Computed values

Si2N2O/Si(001) interface, Si dangling bond (backed by three Si, a centre of the Pb family) with added F near the interface, 0.9 Å into the Si from interface 1 | DFT (r2SCAN) (remark: one site in one model; the site was built around H, so may be tight; a lower structure may be missing; not checked against measurements) | binding energy (positive if bound) relative to interstitial F 8.0 Å into the Si (Fermi level at the VBM of Si): 2.48 eV | binding energy (positive if bound) relative to interstitial F 8.0 Å into the Si (Fermi level at mid-gap of Si): 2.86 eV | binding energy (positive if bound) relative to interstitial F 8.0 Å into the Si (Fermi level at the CBM of Si): 2.85 eV